{"compound": "TaW2MoS8", "space_group": "#156", "method": "PBE+D3(BJ)", "lattice constant a [Å]": 3.190, "lattice constant c [Å]": 24.10}